Calculations on Si–O bond cleavage in Si(OH)3-OSi(OH)3 (a cluster model of SiO2) by H3PO4 together with H3O⁺ in aqueous solution (3 extra explicit H2O, [preassociated etchant] = 1 M, associative mechanism) with ωB97M-V/SMD//B3LYP-D4 (remark: this method missed its lab check) yield a G_rel of the reactant complex (RC) at 25 °C, with the infinitely separated reactants set to zero of 21.6 kJ mol⁻¹, an activation free energy ΔG‡ from the isolated reactants to TS1 at 25 °C (H transfer with formation of the Si-O bond) of 61.2 kJ mol⁻¹, a Gibbs energy of the addition intermediate at 25 °C measured from the isolated reactants of 30.2 kJ mol⁻¹, a Gibbs free energy ΔG at 25 °C of the second transition state, involving cleavage of the Si–O bond and 2 hydrogen transfers, referenced to infinitely separated reactants of 65.2 kJ mol⁻¹ and a Gibbs free energy change from the separated reactants to the product complex at 25 °C of 28.4 kJ mol⁻¹.